Computed values

Calculations on the (001) facet of MgH2OCl2 [Pnma, no. 62] (5.6-Å-thick slab) with DFT-PBEsol yield an ionisation energy of 5.91 eV. Calculations on the (10-10) facet of AlLa6Te2 [P-62m, no. 189] (22.4-Å-thick slab) with DFT-HSE06 yield a theoretical bandgap of 0.00 eV. With r2SCAN+rVV10, we obtain for Si substituting for As (site 1 of 3) in Pb2As3O6Br [P21/m] (1 in 12) (remark: doubtful: differences from other cells or methods may come from unequal k-meshes, smearings or other settings) a highest spin magnetic moment among all atomic sites of 0.144 μB. Calculations on a neutral Zn-on-Pt antisite (site 1 of 3) in Sr2Pt4Zn3Al [P-4m2] (40-atom cell, from the pure elements) with r2SCAN+SOC (remark: doubtful: it includes the strain energy of another functional's geometry) yield a formation enthalpy of 1.27 eV.